r2SCAN gives Ni₆GeSi [P4/mmm, No. 123] a nickel 3d density of states at the Fermi energy per eV per nickel atom of 0.57, a germanium 4s density of states at the Fermi energy per eV per germanium atom of 0.036, a germanium 4p density of states at the Fermi energy per eV per germanium atom of 0.24 and a silicon 3p density of states at the Fermi energy per eV per silicon atom of 0.21. r2SCAN predicts that KSrB12 [Fm-3m] has a strontium 4d density of states at the Fermi energy per eV per strontium atom of 0.032 and a boron 2p density of states at the Fermi energy per eV per boron atom of 0.12.